With r²SCAN, we obtain for interstitial H close to the a-SiO₂/(2̄01)-oriented β-Ga₂O₃ interface (site in a-SiO₂ at 1.6 Å from interface no. 2, bound to 1 O in the +1 state and to 1 Ga in the -1 state) (remark: one site in one model; one charge is only metastable; its depth differs with its charge; the same calculation in HSE06 missed its lab check) a (+1/-1) trap energy level above the β-Ga₂O₃ valence band (ET − EV) of 3.16 eV.